r2SCAN+rVV10 run on LiTlPb2I6 (R3, no. 146) finished: ⟨V_Bader⟩(Li) = 4.3 Å^3, ⟨V_Bader⟩(Tl) = 32.6 Å^3, ⟨V_Bader⟩(Pb) = 27.1 Å^3, ⟨V_Bader⟩(I) = 51.6 Å^3
r2SCAN run on Ta5Rh4Pd (P4/mmm, no. 123) finished: ⟨V_Bader⟩(Ta) = 14.0 Å^3, ⟨V_Bader⟩(Rh) = 17.3 Å^3, ⟨V_Bader⟩(Pd) = 17.9 Å^3